Ca1 O6 Sr1 Ti2 (space group Pmc2₁); r2SCAN+rVV10; bulk modulus: 168 GPa; shear modulus: 98 GPa; Young's modulus: 246 GPa
In1 Li1 (space group Pm3̄m); DFT-PBEsol; logarithmic mean energy of the phonons that couple: 8.7 meV; London penetration depth without defects: 31 nm; coherence length without defects: 574 nm; spread of the superconducting gap over the Fermi surface: 34 %; product of λ and the phonons' mean square energy: 166 meV²
Al1 F4 K1 (space group Amm2); r2SCAN, of the electrons alone, at long wavelengths; refractive index: 1.369; birefringence: 0.015
Al3 Sb3 Se2 Zn2 (space group C2); hybrid DFT (HSE06); volume: 26.8 Å³/atom
Fe2 Sb2 Ta1 V1 (space group P4̄m2); DFT (r2SCAN); largest atomic moment: 1.55 μB; magnetisation: 0.00 T
Ta3O7F (space group Cmm2); HSE06+D3; volume: 11.9 Å³/atom
Br1 Ca2 N1 (space group R3̄m); DFT (r2SCAN); volume: 20.4 Å³/atom
Se2 Sn1 Ta1 (space group P6̄m2); DFT (r2SCAN); density: 8.04 g/cm³; energy above competing phases: 28 meV/atom; cohesive energy: 4.75 eV/atom; states at Fermi level: 0.31 per eV per atom
Au1 In1 K2 P2 (space group Ibam), temperature: 300; Boltzmann equation in PET-MAD, on a structure that the potential relaxed and DFT didn't; share of the lattice thermal conductivity that is tunnelling between modes at 300 K by the Boltzmann equation in a learned potential: 19 %; share of the heat-carrying phonons' scattering that is by four-phonon collisions at 300 K by the Boltzmann equation in a learned potential: 20 %; free path beyond which half of the heat is carried at 300 K by the Boltzmann equation in a learned potential: 12.7 nm
B1 Ge1 Li1 O4 (space group R3̄); r2SCAN+rVV10; formation energy: -2.19 eV/atom
CaNiO2 (space group Fd-3m); r2SCAN+U; mean electron effective mass: 2.62 m_e
chalcopyrite CuAlSe₂ (space group I4̄2d); DD-r2SCANH with spin-orbit coupling; excess of the least direct gap over the band gap by DD-r2SCANH: 0.00 eV
KMnSb (space group Cmcm); r2SCAN+rVV10; net magnetic moment: 0.00 μB/atom
As2 Rb2 Si1 (space group Ibam); r2SCAN+rVV10; formation energy: -0.58 eV/atom
Al1 Cu1 Te2 (space group P4̄m2); hybrid DFT (HSE06); calculated band gap: 1.64 eV; vs measured: Al1 Cu1 Te2 (chalcopyrite, I-42d): band gap 2.06 eV (300 K)
Sc3Ru3SiAs2 (space group P-62m); DFT (r2SCAN); calculated band gap: 0.00 eV
As2 Hg1 O7 Sr1 (space group P1̄); hybrid DFT (HSE06); calculated least direct gap: 3.26 eV; calculated band gap with spin-orbit coupling: 3.15 eV
CsGaO2 (space group Fd-3m); DFT (r2SCAN) (remark: without LO-TO splitting); highest zone-center phonon frequency: 898 cm-1
OsSi4P4 (space group P1); DFT (r2SCAN); density: 4.66 g/cm³; energy above competing phases: -75 meV/atom; cohesive energy: 4.86 eV/atom
NaI (space group F-43m); r2SCAN+rVV10; lowest optical vibration at Γ: 151 cm⁻¹; highest vibration at Γ, with the longitudinal shift: 186 cm⁻¹; mean frequency of the polar vibrations: 151 cm⁻¹
K3Y(BO3)2 (space group Pnnm); DFT (r2SCAN); calculated band gap: 3.75 eV
Be2 F6 Li1 Na1 (space group P4₂/nnm); r2SCAN+rVV10; volume: 17.9 Å³/atom
S4 Sc1 Zr2 (space group Cmmm); DFT (r2SCAN); volume: 19.8 Å³/atom
C1 Cl1 Mg1 Y1 (space group P3̄m1); HSE06+D3; formation energy: -1.09 eV/atom
Ca1 Hg2 P2 (space group P3̄m1); DFT (r2SCAN); formation energy: -0.42 eV/atom
Al1 K1 O8 W2 (space group P3̄m1); DFT (r2SCAN); highest vibration at Γ, without the longitudinal shift: 1048 cm⁻¹; strongest Raman line between 120 and 400 cm⁻¹: 384 cm⁻¹; scattering efficiency of the strongest Raman line between 120 and 400 cm⁻¹: 108.5 10⁻⁹ per cm and steradian; scattering efficiency of all the Raman lines between 120 and 400 cm⁻¹, longitudinal ones aside: 170.6 10⁻⁹ per cm and steradian; share of the strongest Raman line between 120 and 400 cm⁻¹ in the spectrum's area: 30 %
Cl6 K3 Tb1 (space group R3); hybrid DFT (HSE06) (remark: 4f levels left out); calculated least direct gap: 6.82 eV
Li1 Lu1 O2 (space group R3̄m); hybrid DFT (HSE06); volume: 11.6 Å³/atom
LiH2PO4 (space group Cc); r2SCAN, of the electrons alone, at long wavelengths; refractive index: 1.521; birefringence: 0.066
Th2Ir6B3 (space group Pmm2); DFT-PBEsol; formation energy: -0.68 eV/atom
Ba1 Ge2 Li1 (space group Pnma); DFT (r2SCAN); root-mean-square Fermi velocity: 3.09 10⁵ m/s; ratio of the highest to the lowest plasma frequency: 2.77
Ga1 Li1 S2 (space group I4̄2d); r2SCAN+rVV10; formation energy: -1.19 eV/atom